DFT results

We ran HSE on orthorhombic CaAuGa (Pnma) (DFT-r2SCAN optimised structure, b0 < a0 < c0) and found that its average carrier speed at the Fermi level is 7.57 ×10⁵ m/s.
We ran RPBE on a single Ru adatom on S-covered Co(0001) (θ_S = 0.25 ML) (remark: not checked against measurements; the added element's arrangement is assumed) and found that its Ed (hopping, easiest direction) is 0.728 eV.
We ran ωB97M-V/SMD//B3LYP-D4 on aqueous-phase scission of the silicon–germanium bond in SiH2(GeH3)-GeH3 (a molecular model for SiGe) by the F⁻ ion (extra explicit waters: 3, etchant: 1 M, mechanism: associative) (remark: this method missed its lab check) and found that its G(reactant complex) − G(separated reactants) at 25 °C is 34.7 kJ mol⁻¹, its ΔG‡(TS1) vs. separated reactants (Si–F formation, 25 °C) is 55.6 kJ mol⁻¹, its G_rel of the 1st intermediate (adduct, T = 25 °C, referenced to separated reactants) is 48.2 kJ mol⁻¹, its relative free energy of the bond-cleaved second intermediate bearing a new group on its center (25 °C, sum of isolated reactants set to zero) is 68.1 kJ mol⁻¹, its relative Gibbs energy of IM3 at 25 °C (bond broken, new group bound to the center, separated reactants = 0) is 65.7 kJ mol⁻¹ and its Gibbs free energy change at 25 °C from the separated reactants to transition state 4 (H-transfer step) is 77.5 kJ mol⁻¹.
We ran HISS on Sb incorporated in place of trivalent Si (bonded to three Si) near the interface of the HfO2/Si(001) stack (0.7 Å inside the Si from interface 2, where its bottom (001) surface meets HfO2) (remark: one site in one model; shallow levels aren't counted) and found that its charge state stable for all Fermi levels in the Si band gap is 0.00 e.